First-principles data

ilmenite-type NiTiO3 (pressure: 4 GPa) was studied in r²SCANh, where its computed band-gap energy equals 3.44 eV. Within PBEsol, KPH [P1] is found to have a computed band-gap energy of 1.82 eV. Within MS1, InB3As4 [Cm] is found to have a computed band-gap energy of 0.00 eV. UPt2Ge2 [P4/nmm] was studied in LDA+SOC, where its computed band-gap energy equals 0.00 eV. In experiments on it, the band gap is 0 eV (CaBe2Ge2 type, a metal, no gap).